NaSc(CN2)2 (space group Pbcn, #60) by r²SCAN => volume 12.7 Å³ per atom